DFT results

DD-r²SCANH gives Na3LiC2O6 (P-6m2) a theoretical E_gap of 7.84 eV.

HSE06 hybrid DFT predicts that Ag2In3Sn3 (C222) has a theoretical E_gap of 0.00 eV.

MS-PBEl gives a MgIrZn2(100) slab (I4/mmm) (7.6 Å thick) a theoretical E_gap of 0.00 eV.

N12 gives Ta5Co (Cmmm) a theoretical E_gap of 0.00 eV.